At the PBEsol level, NaSrCaInBr6 (R3) shows a lowest Γ-point phonon frequency excluding acoustic modes (imaginary reported as negative) of 38.19 cm-1, a mean electronic dielectric constant ε∞ of 3.458, a long-wavelength refractive index n∞ averaged over polarisation directions of 1.860 and a birefringence n∥ − n⊥ relative to the optic axis of -0.018. At the PBEsol level, K3Ag2AuCl6 (C2/m) shows a lowest Γ-point phonon frequency excluding acoustic modes (imaginary reported as negative) of 20.48 cm-1. At the r²SCAN level, In2Al2As3Bi (Amm2) shows a lowest Γ-point phonon frequency excluding acoustic modes (imaginary reported as negative) of 26.43 cm-1, an average κL at 300 K of 10.97 W/m-K and an orientation-averaged phonon thermal conductivity at 300 K for isotopically pure material of 10.98 W/m-K. According to PBEsol, Cu2HgPbS4 (I-42m) (at 2 GPa) has a lowest Γ-point phonon frequency excluding acoustic modes (imaginary reported as negative) of 44.84 cm-1. According to r²SCAN, MgCd2Zn3O6 (R3) has a lowest Γ-point phonon frequency excluding acoustic modes (imaginary reported as negative) of 62.70 cm-1. According to r²SCAN, Sc2PbTiO6 (R3) (+3.6% biaxial strain parallel to (0001), zero out-of-plane strain) has a lowest Γ-point phonon frequency excluding acoustic modes (imaginary reported as negative) of 56.69 cm-1, a mean electronic dielectric constant ε∞ of 5.540, a long-wavelength refractive index n∞ averaged over polarisation directions of 2.354 and a birefringence n∥ − n⊥ relative to the optic axis of -0.126. According to PET-OMAD-S (machine-learned potential), Sc2Hf3N4 (P-3m1) has a lowest Γ-point phonon frequency excluding acoustic modes (imaginary reported as negative) of 68.26 cm-1. According to SG4, BeCd3S3Se (P3m1) (pressurized to 1 GPa) has a lowest Γ-point phonon frequency excluding acoustic modes (imaginary reported as negative) of 29.42 cm-1.